When cubic PbTiO3 (100) grown on CdTe (110) is calculated with r²SCAN+rVV10 with HSE06 band edges, the valence-band offset (PbTiO3 minus CdTe) is -1.50 eV and the conduction-band offset (PbTiO3 minus CdTe) is -0.0886 eV. We ran r²SCAN+rVV10 with HSE06 band edges on NiO (100) grown on AuBr (001) and found that its valence-band offset (NiO minus AuBr) is -0.0997 eV and its conduction-band offset (NiO minus AuBr) is 2.02 eV. We ran r²SCAN+rVV10 with HSE06 band edges on YN (100) grown on ZnO (11-20) and found that its valence-band offset (YN minus ZnO) is 1.85 eV and its conduction-band offset (YN minus ZnO) is 0.389 eV. When Si (100) grown on La2SiO5 (10-1) is calculated with r²SCAN+rVV10 with HSE06 band edges, the valence-band offset (Si minus La2SiO5) is 3.45 eV and the conduction-band offset (Si minus La2SiO5) is -1.68 eV. When F-43m InP(110) on P3221 SiO2(01-11) is calculated with r²SCAN+rVV10 with HSE06 band edges, the valence-band offset (InP minus SiO2) is 3.20 eV and the conduction-band offset (InP minus SiO2) is -3.28 eV. We ran r²SCAN+rVV10 with HSE06 band edges on P21/m TiS3(001) on I-42d CuGaTe2(110) and found that its valence-band offset (TiS3 minus CuGaTe2) is -0.706 eV and its conduction-band offset (TiS3 minus CuGaTe2) is -0.820 eV. We ran r²SCAN+rVV10 with HSE06 band edges on P21/m ZrSe3(001) on P4/nmm SnO(001) and found that its valence-band offset (ZrSe3 minus SnO) is -0.769 eV and its conduction-band offset (ZrSe3 minus SnO) is -0.0642 eV. We ran r²SCAN+rVV10 with HSE06 band edges on MgSiN2 (010) grown on WS2 (0001) and found that its valence-band offset (MgSiN2 minus WS2) is -0.906 eV and its conduction-band offset (MgSiN2 minus WS2) is 3.18 eV. When KSmS2 (10-14) grown on Ge (110) is calculated with r²SCAN+rVV10 with HSE06 band edges (remark: 4f levels left out), the valence-band offset (KSmS2 minus Ge) is -2.09 eV and the conduction-band offset (KSmS2 minus Ge) is 0.329 eV. When P63/mmc LaSeF(0001) on P63/mmc MoSe2(0001) is calculated with r²SCAN+rVV10 with HSE06 band edges, the valence-band offset (LaSeF minus MoSe2) is -1.48 eV and the conduction-band offset (LaSeF minus MoSe2) is -0.432 eV. When Mg3NF3 (100) grown on LaOF (100), coincidence cell 2 is calculated with r²SCAN+rVV10 with HSE06 band edges, the valence-band offset (Mg3NF3 minus LaOF) is 1.18 eV and the conduction-band offset (Mg3NF3 minus LaOF) is 0.269 eV. When Ba2NF (0001) grown on InP (111)A, coincidence cell 4 is calculated with r²SCAN+rVV10 with HSE06 band edges, the valence-band offset (Ba2NF minus InP) is 0.502 eV and the conduction-band offset (Ba2NF minus InP) is 0.959 eV. We ran r²SCAN+rVV10 with HSE06 band edges on KMgF3 (100) grown on InGaAs2 (100) [zincblende (110)] and found that its valence-band offset (KMgF3 minus InGaAs2) is -4.71 eV and its conduction-band offset (KMgF3 minus InGaAs2) is 4.53 eV. When Pb2OClF (111) grown on Si (110), coincidence cell 2 is calculated with r²SCAN+rVV10 with HSE06 band edges, the valence-band offset (Pb2OClF minus Si) is -1.99 eV and the conduction-band offset (Pb2OClF minus Si) is 0.231 eV. When BeF2 (10-11) grown on LiI (100) is calculated with r²SCAN+rVV10 with HSE06 band edges, the valence-band offset (BeF2 minus LiI) is -5.48 eV and the conduction-band offset (BeF2 minus LiI) is 0.626 eV. We ran r²SCAN+rVV10 with HSE06 band edges on AlF3 (10-14) grown on SnO2 (110), coincidence cell 3 and found that its valence-band offset (AlF3 minus SnO2) is -3.07 eV and its conduction-band offset (AlF3 minus SnO2) is 4.82 eV. When MgWO4 (11-1) grown on HgCdTe2 (001) [zincblende (100)] is calculated with r²SCAN+rVV10 with HSE06 band edges, the valence-band offset (MgWO4 minus HgCdTe2) is -3.79 eV and the conduction-band offset (MgWO4 minus HgCdTe2) is 0.592 eV. We ran r²SCAN+rVV10 with HSE06 band edges on TiS2 (0001) grown on RbBr (100) and found that its valence-band offset (TiS2 minus RbBr) is 0.712 eV and its conduction-band offset (TiS2 minus RbBr) is -4.03 eV. We ran r²SCAN+rVV10 with HSE06 band edges on LiZnN (110) grown on BaSnO3 (110), coincidence cell 2 and found that its valence-band offset (LiZnN minus BaSnO3) is 2.52 eV and its conduction-band offset (LiZnN minus BaSnO3) is 1.84 eV. We ran r²SCAN+rVV10 with HSE06 band edges on BaSiO3 (001) grown on AlP (100) and found that its valence-band offset (BaSiO3 minus AlP) is -2.97 eV and its conduction-band offset (BaSiO3 minus AlP) is 1.23 eV. We ran r²SCAN+rVV10 with HSE06 band edges on Na2HgO2 (001) grown on PbF2 (110), coincidence cell 2 and found that its valence-band offset (Na2HgO2 minus PbF2) is 1.74 eV and its conduction-band offset (Na2HgO2 minus PbF2) is -0.901 eV. When K2SnCl6 (100) grown on CaO2 (001) is calculated with r²SCAN+rVV10 with HSE06 band edges, the valence-band offset (K2SnCl6 minus CaO2) is -0.468 eV and the conduction-band offset (K2SnCl6 minus CaO2) is -1.88 eV. We ran r²SCAN+rVV10 with HSE06 band edges on RuP2 (101) grown on CsGeI3 (11-20) and found that its valence-band offset (RuP2 minus CsGeI3) is -0.463 eV and its conduction-band offset (RuP2 minus CsGeI3) is -0.485 eV. We ran r²SCAN+rVV10 with HSE06 band edges on trigonal La2O3 (0001) grown on RuAl2 (001) and found that its valence-band offset (La2O3 minus RuAl2) is -3.58 eV and its conduction-band offset (La2O3 minus RuAl2) is 1.10 eV. When PrAlO3 (11-20) grown on InP (110) is calculated with r²SCAN+rVV10 with HSE06 band edges (remark: 4f levels left out), the valence-band offset (PrAlO3 minus InP) is -2.89 eV and the conduction-band offset (PrAlO3 minus InP) is 1.18 eV. We ran r²SCAN+rVV10 with HSE06 band edges on Te4O9 (0001) grown on HfS2 (0001) and found that its valence-band offset (Te4O9 minus HfS2) is -0.650 eV and its conduction-band offset (Te4O9 minus HfS2) is 1.12 eV. We ran r²SCAN+rVV10 with HSE06 band edges on ZrCoBi (100) grown on PbZrO3 (001) and found that its valence-band offset (ZrCoBi minus PbZrO3) is 1.97 eV and its conduction-band offset (ZrCoBi minus PbZrO3) is -0.267 eV. We ran r²SCAN+rVV10 with HSE06 band edges on SrAl4O7 (001) grown on BPO4 (100) and found that its valence-band offset (SrAl4O7 minus BPO4) is 1.84 eV and its conduction-band offset (SrAl4O7 minus BPO4) is -2.20 eV. When Cmcm BaPdS2(010) on P63/mmc TlInS2(0001) is calculated with r²SCAN+rVV10 with HSE06 band edges, the valence-band offset (BaPdS2 minus TlInS2) is -0.666 eV and the conduction-band offset (BaPdS2 minus TlInS2) is -0.247 eV. When Ge2As2Te5 (0001) grown on trigonal La2O3 (0001) is calculated with r²SCAN+rVV10 with HSE06 band edges, the valence-band offset (Ge2As2Te5 minus La2O3) is 1.92 eV and the conduction-band offset (Ge2As2Te5 minus La2O3) is -2.90 eV. We ran r²SCAN+rVV10 with HSE06 band edges on RbCaF3 (110) grown on Cu2GeSe3 (010), coincidence cell 2 and found that its valence-band offset (RbCaF3 minus Cu2GeSe3) is -5.09 eV and its conduction-band offset (RbCaF3 minus Cu2GeSe3) is 3.15 eV. We ran r²SCAN+rVV10 with HSE06 band edges on TiO2 (110) (P42/mnm) grown on ZnTe (110) and found that its valence-band offset (TiO2 minus ZnTe) is -2.96 eV and its conduction-band offset (TiO2 minus ZnTe) is -1.62 eV.